First-principles data

[TM] In2Al2As3Sb (#25), substitutional Se impurity at the As site (site 3 of 3), on 1 of 12 sublattice sites: theoretical largest gap near E_F = 0.426 eV, theoretical E_gap (HOMO-LUMO) = 0.000 eV
[SOGGA] Tl2Se5, slab model of the (010) surface, thickness ≈ 12 Å, Te substituted for the outermost Se: ionization potential = 4.41 eV
[HSE03] 2H-TaS2 (#194), substitutional Te impurity at the S site, on 1 of 16 sublattice sites (remark: doubtful: the cells may differ in a second way, such as a distortion that only some of them made, so their differences needn't come from the stated change): density of states within about 0.4 eV of the Fermi energy = 0.466 states/eV per atom
[DFT-r2SCAN] CrB-type HfAl (Cmcm), (110) surface, 12.3 Å film: workfunction = 3.21 eV
[DFT-r2SCAN] cristobalite-type PNO (#24), substitutional As impurity at the P site, on 1 of 12 sublattice sites (remark: doubtful: the cell isn't fully relaxed): substitution energy = 3.33 eV
[DFT-HSE06] KRhO2 (R-3m), Pt substituting for Rh, 1 in 7: theoretical largest gap near E_F = 1.423 eV, theoretical E_gap (HOMO-LUMO) = 1.256 eV, total spin moment per cell = 1 μ_B, maximum atom-resolved spin moment = 0.552 μ_B
[DFT-HSE06] Mg5Ga4Al4 (100) (#87), thickness t = 7.7 Å: theoretical VBM–CBM gap = 0.00 eV
[PET-MAD-S 1.6 (machine-learned potential)] K2Pt (110) (#225), thickness t = 10.6 Å: surface formation energy = 0.29 J/m²
[PET-MAD-S 1.6 (machine-learned potential)] La2GaAl7 (#115), neutral antisite Ga on the La sublattice, 30-atom host supercell, chemical potentials taken from the elemental phases: ΔE_f = 3.82 eV
[DFT-HSE06] ScBi3Se6 (#11): effective mass of electrons = 0.30 m_0
[DFT-HSE06] La2Pd5Si2 (#123), neutral Pd vacancy (12-fold site), periodic cell with 36 atoms: density of states within about 0.4 eV of the Fermi energy = 0.367 states/eV per atom
[DFT-PBEsol] BaSrCuGe, slab model of the (11-20) surface, about 9 Å thick, orientation given in the ordered crystal's axes, with lanthanum in place of the outermost barium: density of states within about 0.2 eV of the Fermi energy = 0.903 states/eV per atom, near-E_F spin polarization = 2.03 %, maximum atom-resolved spin moment = 0.031 μ_B
[optPBE-vdW] Sr4MoVO8 (Cmmm), neutral O vacancy (next to 1 V), 28-atom cell, from the pure elements (remark: doubtful: it includes the strain energy of another functional's geometry): ΔE_f = 5.87 eV
[DFT-HSE06] ZnCrPO5 (P-1), neutral Zn vacancy, 32-atom cell: theoretical largest gap near E_F = 1.707 eV, theoretical E_gap (HOMO-LUMO) = 1.373 eV, total spin moment per cell = 0.000 μ_B, maximum atom-resolved spin moment = 2.522 μ_B
[DFT-HSE06] Ti2VSi6 (#21), neutral antisite vanadium on the Si sublattice (next to 5 Si, 2 Ti and 3 V), 36-atom host supercell, chemical potentials taken from the elemental phases (remark: doubtful: it includes the strain energy of another functional's geometry): ΔE_f = 1.34 eV
[DFT-r2SCAN] U2PtC2 (110) (#139), thickness t = 7.4 Å: magnetization M = 0.76 Bohr magnetons per atom
[DFT-PBEsol] Ba2PtSi (#38): density of states within about 0.4 eV of the Fermi energy = 0.640 states/eV per atom
[r2SCAN+D3(BJ)] NaBC (#187), substitutional Ge impurity at the B site, on 1 of 12 sublattice sites (remark: doubtful): total spin moment per cell = 0.000 μ_B, maximum atom-resolved spin moment = 0.000 μ_B
[DFT-HSE06] Sr2Zn6Ga3 (P-62m), (10-10) surface, 13.3 Å film (remark: doubtful: it includes the strain energy of another functional's geometry): surface formation energy = 0.71 J/m²
[SevenNet-0 (machine-learned potential)] MgLaYAg (#99): stiffness matrix element C44 = 13.63 GPa, Poisson's ratio (Hill) = 0.388, polycrystalline longitudinal elastic wave velocity v_l = 3.222 km/s, aggregate shear-wave velocity V_S = 1.377 km/s, Debye temperature derived from elastic moduli = 153.2 K
[r2SCAN+D3(BJ)] Ta2Se (#129), 2D sheet, layer number N = 1: mean nearest-neighbour distance = 2.726 Å, vertical height h between the lowest and highest atoms = 7.223 Å, a-axis lattice constant = 3.362 Å
[MACE-MPA-0 (machine-learned potential)] RbTlLiMnH6 (#156): atomic volume = 13.5 Å³/atom
[PET-MAD-S 1.6 (machine-learned potential)] CaMg2S3 (P-3m1): heat of formation = -1.95 eV atom⁻¹
[DFT-r2SCAN] Fe4PdPtNi10 (#10): atomic volume = 11.5 Å³/atom
[DFT-PBEsol] alpha-Zn3V2O8, substitutional Cu impurity at the Zn site (site 1 of 2), on 1 of 6 sublattice sites: total spin moment per cell = 1 μ_B, maximum atom-resolved spin moment = 0.585 μ_B
[DFT-PBEsol] Na5PuO6 (C2/m), neutral Na vacancy (site 2 of 3), 36-atom cell, from the pure elements: ΔE_f = 3.23 eV
[GW (G0W0 from r2SCAN)] half-Heusler VRuSb: theoretical E_g^dir = 1.508 eV
[HISS] Rb4AuICl2 (#10): theoretical largest gap near E_F = 3.796 eV, theoretical E_gap (HOMO-LUMO) = 3.796 eV
[DFT-r2SCAN] WCr5 (#2): density of states within about 0.4 eV of the Fermi energy = 0.664 states/eV per atom, VRH shear modulus G = 134.4 GPa, isotropic Young's modulus in the Voigt–Reuss–Hill (VRH) scheme = 347.9 GPa, Poisson's ratio (Hill) = 0.294, polycrystalline longitudinal elastic wave velocity v_l = 6.758 km/s, aggregate shear-wave velocity V_S = 3.651 km/s
[DFT-PBEsol] In2Ga3As3Sb2 (010) (#8), thickness t = 4.2 Å: surface formation energy = 0.44 J/m²
[DFT-r2SCAN] CdHg2SSeTe (#44): a-axis lattice constant = 4.410 Å, cell length b = 4.416 Å, cell length c = 18.52 Å, density ρ = 6.926 g cm⁻³, mean nearest-neighbour distance = 2.657 Å, mean nearest-neighbour (NN) distance of cadmium for a coordination number of 4 = 2.622 Å
[DFT-r2SCAN] MgY2Al (#123): a-axis lattice constant = 5.196 Å, cell length c = 3.730 Å